DFT results

PET-OMAD-S (machine-learned potential) gives PtAuAl2 [Fm-3m] an energy of formation of -0.6 eV/atom. PET-OMat-S (machine-learned potential) gives LiMg2Ir3Ni3Ga3 [Imm2, #44] an energy of formation of -0.4 eV/atom. SevenNet-0 (machine-learned potential) predicts that CaPbHf2O6 [Imm2, #44] has an energy of formation of -3.0 eV/atom. MACE-MPA-0 (machine-learned potential) gives YbLu3Co8 [P-4m2, #115] an energy of formation of -0.3 eV/atom.